DFT results

With r²SCAN molecular dynamics, we obtain for a primary Ge recoil in germanium (Ge) (space group Fd-3m) (single 20.6 eV recoil along [-1 0.19 0] in a 144-atom cell at 0 K, 4-fold Ge coordination, launched 47° from the vector to a bonded neighbour, initial line of flight passing 1.5 Å from the Ge atom 4.5 Å ahead) a PKA kinetic energy at t = 58.25 fs of 5.87 eV, a PKA kinetic energy at t = 89.33 fs of 0.34 eV, a PKA kinetic energy at t = 131.09 fs of 0.07 eV, a PKA kinetic energy at t = 200.33 fs of 0.59 eV, a PKA kinetic energy at t = 301.17 fs of 0.46 eV and a PKA kinetic energy at t = 446.43 fs of 0.03 eV. Calculations on Heusler AlNi2Sc with r2SCAN meta-GGA (remark: not checked against measurements) yield a Sc s contribution to the projected density of states at the Fermi level of 1 %, a PDOS_Sc-p(EF)/ΣPDOS(EF) of 1 %, a Sc-d fraction of the projected DOS at the Fermi energy of 20 %, an Al s contribution to the projected density of states at the Fermi level of 2 %, a PDOS_Al-p(EF)/ΣPDOS(EF) of 19 % and a Ni s contribution to the projected density of states at the Fermi level of 4 %. With r²SCAN+rVV10, we obtain for one hydrogen atom adsorbed on the bare (0001) face of β-phase Si3N4 (remark: the surface is metastable, as it has a lower form) a nearest-neighbor N distance at the lowest-energy site of 1.01 Å, a height above the topmost atom of the clean surface at the most stable adsorption site of 0.53 Å, a Bader charge in the ground-state adsorption site of 0.40 e and an absolute Hirshfeld spin moment of the adatom at its most stable site of 0.00 μB. With LAK on r²SCAN geometries, we obtain for an In atom (bonded to 5 O; 2.62 Å from the defect) at interstitial H (charge +1; as a hydroxyl; nearest metals Zn at 2.4 Å, Zn at 2.5 Å, Zn at 2.5 Å, Zn at 2.5 Å and In at 2.6 Å) in non-crystalline In-Zn oxide of metal composition In:Zn = 1:3 (remark: such values missed their lab check, which had only other elements; a learned potential made the glass) a C_Q(¹¹⁵In) of 225 MHz.